According to r²SCAN, the (11-20) surface of delta-tungsten mononitride (P-6m2) (5.7 Å film) has a work function of 4.53 eV. As measured, WN (phase not stated) has a work function of 5 eV (capacitor top electrode material).

At the BLYP level, a neutral vacant Zn site (VZn) (site 1 of 3) in ordered Mg0.25Zn0.75O (P3m1) (32-atom cell, from the pure elements) (remark: doubtful: it includes the strain energy of another functional's geometry) shows a formation energy of 5.41 eV.

At the r²SCAN level, H4MnO2BrCl (Cm) (remark: not the ground state) shows a largest spin moment on one atom of 4.549 μB and an energy of mixing from H4MnO2Cl2 and H4MnO2Br2 in the C2/m structure of 3.029 meV/atom.

According to LDA, a substitutional Al impurity at the Zn site (AlZn) in ordered Mg0.5Zn0.5F2 (Cmmm) (1 in 4) has a theoretical widest gap near the Fermi level of 4.554 eV and a theoretical gap between filled and empty levels of 0.000 eV.